Computed values

With HSE06 hybrid DFT, we obtain for the Pb4S4SeSn (010) surface (Cm) (8.4 Å thick layer) a surface energy γ of 0.17 J/m².

With rev-vdW-DF2, we obtain for CdCu6O12Sn4Zn (I4mm) a V/N of 14.5 Å^3/atom.

Calculations on a nanosheet of Mo2SSeTe2 (Cm) (2-layer) with r²SCAN+D3(BJ) (remark: doubtful) yield an electron affinity (EA) of 4.15 eV.

Calculations on a neutral Cu vacancy (VCu) (6-fold site) in Cu7LaO12 (Im-3) (calculated in a cell of 40 atoms) with DFT-LDA yield a N(E) within ~0.4 eV of E_F of 0.604 states/eV per atom.

Calculations on AlCu5Ni6 (Immm) with OFR2 yield a N(E) within ~0.4 eV of E_F of 1.091 states/eV per atom.

Calculations on P8Si3SnZn4 (C2) with GGA-PBEsol yield a V/N of 19.6 Å^3/atom.

With r2SCAN meta-GGA, we obtain for the Sc4ZnZr (110) surface (P4/mmm) (9.1 Å thick layer) a surface energy γ of 1.28 J/m².

Calculations on the (001) surface of KAsF6 (C2/m) (8.4 Å film) with HSE12 yield a calculated band gap of 9.26 eV.

With HSE06 hybrid DFT, we obtain for a neutral Ga-on-Sn antisite in MgGaSnN3 (Cc) (36-atom cell, from the pure elements) (remark: doubtful: it includes the strain energy of another functional's geometry) a defect formation enthalpy ΔH_f of 1.14 eV.

With optB88-vdW, we obtain for LaScHfPt2 (F222) a N(E) within ~0.4 eV of E_F of 0.862 states/eV per atom.

With r2SCAN meta-GGA, we obtain for Pb substituting for Al (next to 6 Al and 6 Ga) in Ga2Al3 (R-3m) (1 in 21) a substitutional energy of 1.19 eV.

Calculations on a neutral Zr-on-Rh antisite in Zr2MoRh (P4/mmm) (32-atom cell, from the pure elements) with vdW-DF3-opt2 (remark: doubtful: it includes the strain energy of another functional's geometry) yield a defect formation enthalpy ΔH_f of 1.97 eV.